We ran r2SCAN molecular dynamics on the recoil ejection of HfCl2 from the surface of monoclinic HfO2(-111), initially bare, with O replaced by 2 Cl at 0.8 per nm² (single trajectory, E_recoil = 17.1 eV, HfCl2 with its bridging ligands kicked collectively along the outward normal, 5 Hf–O + 3 Cl–Hf bonds to the surface, Hf depth 1.77 Å below the top atom, cell area 1.31 nm², 0 K, leaving fragment = kicked atoms + ligands still attached − any lost) (remark: may be off, as the trajectory didn't conserve energy well) and found that its largest surface-ward force on the departing fragment is 7.08 eV/Å and its Δz of the departing fragment at the maximum restoring force is 0.80 Å.